Computed values

1. monoclinic Al<sub>3</sub>Cu<sub>4</sub>Ir<sub>3</sub> in P2/m, monoclinic, (100) surface plane, 16.9 Å film: vdW-DF-C09 (remark: doubtful: it includes the strain energy of another functional's geometry) E<sub>surf</sub> 2.32 J/m²
2. tetragonal InPt<sub>2</sub>Ti<sub>2</sub> in P4/mbm, tetragonal, (100) surface plane, 3.7 Å film: HSE06 hybrid DFT (remark: doubtful: it includes the strain energy of another functional's geometry) E<sub>surf</sub> 1.85 J/m²
3. tetragonal PtRhTiZn in I-4m2, tetragonal, (100) surface plane, 8.0 Å film: PET-OMat-S (machine-learned potential) E<sub>surf</sub> 1.98 J/m²
4. orthorhombic C<sub>4</sub>Mo<sub>3</sub>W in Pmn2<sub>1</sub>, orthorhombic, (100) surface plane, 5.8 Å film: r2SCAN meta-GGA E<sub>surf</sub> 3.66 J/m²
5. monoclinic As<sub>2</sub>Ca in P2<sub>1</sub>/m, monoclinic, (010) surface plane, 5.7 Å film: WC (remark: doubtful: it includes the strain energy of another functional's geometry) E<sub>surf</sub> 0.86 J/m²
6. tetragonal FeRh<sub>2</sub>Ti<sub>3</sub> in P4/mmm, tetragonal, (110) surface plane, 6.2 Å film: r2SCAN+rVV10 E<sub>surf</sub> 2.53 J/m²
7. cubic Al<sub>2</sub>CTi<sub>6</sub> in Fm-3m, cubic, (111) surface plane, 9.4 Å film: BEEF-vdW (remark: doubtful: it includes the strain energy of another functional's geometry) E<sub>surf</sub> 1.96 J/m²
8. monoclinic AlAuS<sub>2</sub> in P2/c, monoclinic, (010) surface plane, 14.1 Å film: DFT-LDA (remark: doubtful: it includes the strain energy of another functional's geometry) E<sub>surf</sub> 0.76 J/m²
9. tetragonal Ag<sub>2</sub>In<sub>2</sub>Sn in P4/mbm, tetragonal, (101) surface plane, 6.1 Å film: r2SCAN meta-GGA E<sub>surf</sub> 0.39 J/m²
10. tetragonal RhTaZr<sub>2</sub> in P4/mmm, tetragonal, (110) surface plane, 9.3 Å film: r2SCAN+rVV10 E<sub>surf</sub> 2.17 J/m²
11. KAgF3 in Pnma, (100) surface, 12.3 Å film: r2SCAN+SOC (remark: doubtful: it includes the strain energy of another functional's geometry) E<sub>surf</sub> 0.31 J/m²
12. tetragonal C<sub>3</sub>Ta<sub>2</sub>Zr in I4/mmm, tetragonal, (001) surface plane, 20.3 Å film: r2SCAN meta-GGA E<sub>surf</sub> 1.75 J/m²
13. hexagonal AsPdRh in P-62m, hexagonal, (10-10) surface plane, 11.1 Å film: MACE-MPA-0 (machine-learned potential) E<sub>surf</sub> 1.17 J/m²
14. NaCl-type tin monoselenide, (001) surface plane, 14.9 Å film: MACE-MPA-0 (machine-learned potential) E<sub>surf</sub> 0.18 J/m²
15. tetragonal GeYZr in I4/mmm, tetragonal, (001) surface plane, 7.9 Å film: HSE06 hybrid DFT (remark: doubtful: it includes the strain energy of another functional's geometry) E<sub>surf</sub> 0.87 J/m²
16. monoclinic BiCuMnSe<sub>3</sub> in P2<sub>1</sub>/m, monoclinic, (001) surface plane, 16.5 Å film: GGA-PBEsol (remark: not the ground state) E<sub>surf</sub> 0.41 J/m²
17. tetragonal Al<sub>4</sub>Mg<sub>5</sub>Zn<sub>4</sub> in I4/m, tetragonal, (101) surface plane, 3.8 Å film: r2SCAN meta-GGA E<sub>surf</sub> 0.96 J/m²
18. tetragonal Ir<sub>4</sub>Pt<sub>5</sub> in I4/mmm, tetragonal, (100) surface plane, 8.2 Å film: HSE06 hybrid DFT (remark: doubtful: it includes the strain energy of another functional's geometry) E<sub>surf</sub> 2.31 J/m²
19. triclinic I<sub>4</sub>Ra in P-1, triclinic, (100) surface plane, 5.8 Å film: PET-MAD-S 1.6 (machine-learned potential) E<sub>surf</sub> 0.16 J/m²
20. cubic IrRhSnZn in F-43m, cubic, (110) surface plane, 11.0 Å film: TM (remark: doubtful: it includes the strain energy of another functional's geometry) E<sub>surf</sub> 1.62 J/m²
21. ScCuOS in P4/nmm, (101) surface, 16.5 Å film: DFT-LDA E<sub>surf</sub> 0.74 J/m²
22. monoclinic CdHK<sub>2</sub>Sb in P2<sub>1</sub>/m, monoclinic, (100) surface plane, 14.1 Å film: rMS-RPBEl (remark: doubtful: it includes the strain energy of another functional's geometry) E<sub>surf</sub> 0.09 J/m²
23. monoclinic Au<sub>2</sub>NiPdSn<sub>6</sub> in P2<sub>1</sub>/c, monoclinic, (010) surface plane, 12.8 Å film: r2SCAN+rVV10 E<sub>surf</sub> 0.85 J/m²
24. tetragonal GeIn<sub>2</sub>STe<sub>2</sub> in I4mm, tetragonal, (110) surface plane, 11.8 Å film: GGA-PBEsol E<sub>surf</sub> 0.20 J/m²
25. AuAg6Zn2 in C2/m, (110) surface, 11.4 Å film: GGA-PBEsol E<sub>surf</sub> 1.19 J/m²
26. tetragonal N<sub>4</sub>V<sub>3</sub>W<sub>3</sub> in P4mm, tetragonal, (110) surface plane, 8.2 Å film: PET-MAD-S 1.6 (machine-learned potential) E<sub>surf</sub> 1.93 J/m²
27. hexagonal Cu<sub>2</sub>Ni<sub>7</sub> in P-62m, hexagonal, (10-10) surface plane, 5.9 Å film: GGA-PBEsol E<sub>surf</sub> 2.08 J/m²
28. rhombohedral Ag<sub>5</sub>Al<sub>2</sub> in R-3m, rhombohedral, (10-11) surface plane, 5.0 Å film: GGA-PBEsol (remark: doubtful: the cells may differ in a second way, such as a distortion that only some of them made, so their differences needn't come from the stated change) E<sub>surf</sub> 1.06 J/m²
29. tetragonal Ga<sub>4</sub>ScTi<sub>2</sub> in I4/mmm, tetragonal, (101) surface plane, 8.3 Å film: PET-OMat-S (machine-learned potential) E<sub>surf</sub> 1.29 J/m²
30. cubic KNaRbSb in F-43m, cubic, (110) surface plane, 14.4 Å film: r2SCAN meta-GGA E<sub>surf</sub> 0.28 J/m²
31. trigonal AlSi<sub>2</sub>Y in P-3m1, trigonal, (10-11) surface plane, 13.5 Å film: GGA-PBEsol E<sub>surf</sub> 1.52 J/m²
32. hexagonal Co<sub>2</sub>RuSc<sub>3</sub>Sn<sub>3</sub> in P-62m, hexagonal, (10-10) surface plane, 12.8 Å film: PET-OMat-S (machine-learned potential) E<sub>surf</sub> 1.34 J/m²